Computed values

SrHBr (strontium hydride bromide) (space group P4/nmm); r²SCAN+U ΔSCF; Eu²⁺ Stokes shift: 0.61 eV
KMgP (space group P4/nmm); r²SCAN+U ΔSCF; Eu²⁺ Stokes shift: 0.36 eV
RbNa2BO3 (space group Pmmn); r²SCAN+U ΔSCF; Eu²⁺ Stokes shift: 0.54 eV